DFT results

crystal, space group, system, functional, remark, result
MgCdB₄, Pmmm, -, BEEF-vdW, -, V/N 10 Å^3/atom
Mg4ZnS4Te, Imm2, -, HSE06 hybrid DFT, doubtful, directionally averaged hole effective mass (harmonic mean) 0.572 mₑ
YSc2InN4, I-4m2, -, r2SCAN meta-GGA, -, theoretical direct band gap 1.184 eV
BNbO₄, F4̄3m, -, MS2, -, theoretical band gap 4.9 eV
Ta₂Hf₃VC₃, P3m1, -, HSE06 hybrid DFT, -, theoretical band gap 0.0 eV
KNaSnF₆, P312, -, DFT (PBEsol), without LO-TO splitting, highest optical phonon frequency at Γ 540 cm-1
Pb₅GeSe₆, C2/m, -, MACE-MPA-0 (machine-learned potential), -, V/N 29 Å^3/atom
LiAsF₆, Fm3̄m, -, r2SCAN+D3(BJ)-ATM, -, theoretical direct band gap 6.459 eV
BaSiN2, I-42d, +0.8% biaxial strain in the (110) plane, SCAN, -, strain energy 0.775 meV/atom; ⟨σ∥⟩ (tension positive) 1.183 GPa
CsRbHOBr, Cm, -, DFT (PBEsol), without LO-TO splitting, highest optical phonon frequency at Γ 3652 cm-1
CdPdNiIn, F4̄3m, -, DFT (PBEsol), -, density of states N(E) averaged over approximately EF ± 0.2 eV 0.469 states/eV per atom; average Fermi velocity 7.694 10⁵ m/s; arithmetic mean of the Voigt and Reuss shear moduli 28.63 GPa; Young's modulus (Voigt–Reuss–Hill average) 80.32 GPa; elastic tensor component C11 145.9 GPa; elastic tensor component C12 134.1 GPa
Ge2SSe, R-3m, -, PET-OMAD-S (machine-learned potential), without LO-TO splitting, highest optical phonon frequency at Γ 187 cm-1